In2ZnPt (space group No. 194) by hybrid DFT (HSE06) -> mean atomic volume 19.3 Å³/atom
Co3ScB2 (space group No. 191), +2% [11-20] uniaxial strain by TM -> density of states within about 0.2 eV of the Fermi energy 0.535 states/eV per atom, E_strain 3.647 meV/atom, uniaxial stress (+ tensile, − compressive) 5.746 GPa